Q: What does r2SCAN give for neutral V_O in WO3 in P-421m (4e site (0.24, 0.74, 0.51), under O-rich conditions)?
A: The formation energy E_f is 3.48 eV.

Q: What does r2SCAN give for Sr3Ga2O6 in I4/mmm?
A: The ΔE_f is -2.65 eV atom⁻¹.

Q: What does r2SCAN give for the N_O–N_O complex in wurtzite ZnO in P63mc?
A: The ΔE relative to the closest pair (lowest found, q = -2, d = 4.56 Å) is -0.14 eV.

Q: What does r2SCAN give for a neutral C vacancy in Ca3Si9B36C in R3m (C-rich)?
A: The ΔE_f without atomic relaxation is 6.02 eV and the change in total magnetic moment is 2 μ_B.

Task: estimate the r2SCAN with HSE06 band edges result for F_O in KAgO in I4/mmm.
Answer: transition level ε(0/+) measured from the VBM 1.92 eV, transition level ε(0/+) measured down from the CBM 1.02 eV, transition level ε(-/0) measured from the VBM 2.32 eV and transition level ε(-/0) measured down from the CBM 0.62 eV

Q: What does r2SCAN+rVV10 with HSE06 band edges give for Mg on Tm's site in Na3Tm2InSe6 in C2/m (remark: further charges may be stable)?
A: The number of unpaired electrons outside 4f shells in charge state 0 is 1 and the number of unpaired electrons outside 4f shells in charge state -1 is 0.00.

Task: estimate the r2SCAN result for a vacancy of Si next to interstitial O in zinc-blende SiGe in F-43m (an ordered alloy) (remark: v_Si–O_i(0) can rearrange into a lower defect; v_Si–O_i(-1) can rearrange into a lower defect).
Answer: transition level ε(-/0) measured from the VBM 0.33 eV

Q: What does PBE0 give for C on N's site next to S on N's site in wurtzite AlN in P63mc?
A: The transition level ε(+/2+) measured from the VBM is 0.77 eV and the transition level ε(0/+) measured from the VBM is 1.72 eV.

Q: What does r2SCAN+rVV10 give for neutral V_S in ZrS3 in P21/m (2e site (0.03, 0.25, 0.83), under S-rich conditions)?
A: The formation energy E_f is 0.68 eV.

Task: estimate the r2SCAN with HSE06 band edges result for Ga_i in Sr3Ga2P4 in C2/c (remark: further charges may be stable).
Answer: E_ZPL (electron capture, initial charge +3) 1.24 eV, lattice relaxation energy for electron capture by the +3 charge state 0.28 eV, average phonon energy ⟨ħω⟩ for electron trapping at a defect of charge +3 26 meV, S (Huang–Rhys, lower bound) for e⁻ capture at q = +3 11.0, classical electron capture barrier for charge state +3 0.82 eV and PL peak position for radiative electron capture by the +3 charge state 0.96 eV

Task: estimate the r2SCAN with HSE06 band edges result for Co_Sb in weberite-type Ca2Sb2O7 (Wyckoff position 4d (0.25, 0.25, 0.75)) (remark: further charges may be stable).
Answer: luminescence band width at 300 K for capture of a hole by the defect with charge -2 0.56 eV

Q: What does r2SCAN give for the (0 0 1) facet of Na2CuV2O4F6·2H2O in P21/c (H termination above H and O, from the bulk band edges)?
A: The CBM depth below vacuum is 4.51 eV.

Q: What does r2SCAN give for the (0001) facet of BaMgAu2Zn2 in P-3m1 (half a layer of Ba termination above AuZn)?
A: The E_surf is 0.78 J/m^2.

Task: estimate the r2SCAN result for La4Ge3S12 in R3c.
Answer: Ge–S nearest-neighbor distance 2.20 Å and La–S nearest-neighbor distance 2.90 Å

Task: estimate the r2SCAN result for the (1 0 1) facet of YRu2Si2 in I4/mmm (Si termination above Ru).
Answer: average surface stress (f_xx + f_yy)/2 (positive in tension) 1.7 N/m

Task: estimate the r2SCAN+rVV10 result for the (01-15) facet of Bi2Ge3Te6 in R3m (half a layer of Ge termination above Ge, Te, Te, Bi and Te and, on the other side, half a layer of Ge termination above Te, Te, Bi and Ge).
Answer: surface energy γ̄ (mean of top and bottom surfaces) 0.45 J/m^2 and mean tensile surface stress τ (in-plane average) 0.4 N/m

Task: estimate the r2SCAN result for Al on Mg's site next to N on O's site in MgO in Fm-3m.
Answer: transition level ε(+/2+) measured from the VBM -0.09 eV and transition level ε(0/+) measured from the VBM 1.09 eV

Q: What does r2SCAN with HSE06 band edges give for Pm_Mg in cubic Mg2Ge (remark: 4f levels left out)?
A: The transition level ε(0/+) measured from the VBM is 0.50 eV and the transition level ε(0/+) measured down from the CBM is 0.01 eV.

Task: estimate the r2SCAN+rVV10 result for the (100) surface of CuC4ONH7Cl in C2/m (ending in O (out of CuC2ONH2) over H (out of 3 H), C, CH2, 2 H (out of 3 H), CuC2NH2 (out of CuC2ONH2) and 2 Cl, from the bulk band edges).
Answer: E_vac − E_VBM 5.39 eV

Task: estimate the PBE0 result for the Sb_Ge–V_O complex in tetragonal GeO2 (remark: at or just beyond a band edge in HSE06).
Answer: transition level ε(0/+) measured from the VBM 4.34 eV and transition level ε(0/+) measured down from the CBM 0.13 eV

Q: What does HSE06 give for the (0 0 1) facet of Sr2Ga2S5 in Pbca (half a layer of Sr termination above half a layer of Sr and S, from the bulk band edges)?
A: The E_vac − E_VBM is 5.39 eV.

Q: What does r2SCAN give for neutral V_Ti in Ti5Mn4Au in P4/mmm (2g site at (0, 0, 0.38), under Ti-rich conditions) (remark: ends as Mn on Ti's site beside a vacancy of Mn)?
A: The ΔE_f without atomic relaxation is 2.70 eV.

Q: What does r2SCAN with HSE06 band edges give for Mg_Ga in Sr3Ga4O9 in P-1 (2i site at (0.39, 0.17, 0.8)) (remark: further charges may be stable)?
A: The luminescence band width at 300 K for capture of an electron by the defect with charge 0 is 0.65 eV.

Q: What does HSE06 give for Ba_Rb in Rb2PdF6 in Fm-3m (remark: further charges may be stable)?
A: The transition level ε(0/+) measured from the VBM is 3.39 eV and the transition level ε(0/+) measured down from the CBM is 1.22 eV.

Q: What does r2SCAN give for the (1 0 1) facet of Cu3Sn(PO4)4 in Pm (2 O termination above O, from the bulk band edges)?
A: The CBM depth below vacuum is 7.49 eV.

Task: estimate the r2SCAN result for the (10-10) facet of Ti3IrPtIn3 in P-6 (half a layer of TiIn termination above In and Ir).
Answer: E_vac − E_F 4.21 eV

Task: estimate the HSE06 result for F on Se's site in Er2MgSe4 in Fd-3m (remark: 4f levels left out).
Answer: transition level ε(0/+) measured from the VBM 2.15 eV and transition level ε(0/+) measured down from the CBM 0.03 eV

Task: estimate the r2SCAN result for the (1 0 -1) facet of RbSO2F in P21/m (S termination above 2 O, from the bulk band edges).
Answer: CBM depth below vacuum 2.10 eV

Task: estimate the r2SCAN with HSE06 band edges result for F_S in AgBi2InS5 in Cmc21 (position 4a, x/a = 0, y/b = 0.43, z/c = 0.93).
Answer: transition level ε(0/+) measured from the VBM 1.33 eV and transition level ε(0/+) measured down from the CBM 0.53 eV

Q: What does r2SCAN+rVV10 with HSE06 band edges give for Pm_Mg in ordered MgTe0.5Se0.5 in Cm (Wyckoff site 2a, (x, y, z) = (0.75, 0, 0.21), atomic chemical potentials minimizing the defect formation energy) (remark: further charges may be stable)?
A: The formation energy ΔE_f with the Fermi level at the center of the bandgap is 0.77 eV.

Task: estimate the r2SCAN with HSE06 band edges result for interstitial H in tetragonal SiS2 in I-42d (in the growth that favours it most).
Answer: formation energy ΔE_f with the Fermi level at the center of the bandgap 1.67 eV

Q: What does r2SCAN with HSE06 band edges give for Sm_K in K3(SeO4)F in I4/mcm (8h site at (0.19, 0.69, 0)) (remark: further charges may be stable; 4f levels left out)?
A: The transition level ε(0/2+) measured from the VBM is 3.95 eV and the transition level ε(0/2+) measured down from the CBM is 2.27 eV.